compound & case & functional & remark & result \\
\hline
4H-silicon carbide & vacancy-As pair (V$_{Si}$–As$_{Si}$), Si h site and Si k site, spin polarization 3 μB at q=0, 2 μB at q=-1, metastable atomic arrangement at q=-1 & HSE06 & the same atoms are lower as another defect; the spin is unsure; such values missed their lab check & photoluminescence linewidth at 0 K for recombination of a conduction-band electron with the defect in charge state 0 0.31 eV; PL FWHM (0 K, hole capture, initial charge -1) 0.36 eV \\
c-silicon & S-Al pair (S$_{Si}$–Al$_{Si}$), total spin moment of 0 μB in the +1 charge state and 1 μB in the 0 charge state & HSE06 & such values missed their lab check & photoluminescence linewidth at 0 K for recombination of a conduction-band electron with the defect in charge state +1 0.03 eV; PL FWHM (0 K, hole capture, initial charge 0) 0.17 eV \\